Crystal & Space group & Case & Functional & Remark & Result & experiment \\
\hline
WMoSe$_4$ & Pmmn & atomically thin sheet, 4L & GLLB-SC & - & directional harmonic mean hole mass ⟨1/m$_h$*⟩⁻¹ 0.875 m_0 & - \\
K$_3$NaTa$_2$Nb$_2$O$_{12}$ & P$\bar{4}$m2 & - & LAK & doubtful & directional harmonic mean hole mass ⟨1/m$_h$*⟩⁻¹ 1.588 m_0 & - \\
Hf$_3$ZrO$_8$ & P1 & - & GGA-PBEsol & - & directional harmonic mean hole mass ⟨1/m$_h$*⟩⁻¹ 1.905 m_0; E$_{mix}$ (ref. HfO$_2$ and ZrO$_2$, both Pca21) 0.376 meV per atom & - \\
massicot (lead(II) oxide) & - & atomically thin sheet, 1-layer & LDA & - & directional harmonic mean hole mass ⟨1/m$_h$*⟩⁻¹ 1.268 m_0 & - \\
GaTe & R3m & - & SCAN & doubtful: the gap is so narrow that the bands may be inverted & directional harmonic mean hole mass ⟨1/m$_h$*⟩⁻¹ 0.154 m_0 & GaTe (monoclinic, C2/m): hole mass = 1.34 m_e \\
InGaS$_3$ & Cc & - & PBE+D3(BJ) & doubtful & directional harmonic mean hole mass ⟨1/m$_h$*⟩⁻¹ 0.809 m_0 & - \\
YScAl$_2$N$_4$ & Cmmm & - & TPSS & - & directional harmonic mean hole mass ⟨1/m$_h$*⟩⁻¹ 0.272 m_0 & - \\
In2SeS & R3m & sheet, 4 layers & LDA & doubtful & directional harmonic mean hole mass ⟨1/m$_h$*⟩⁻¹ 2.098 m_0 & - \\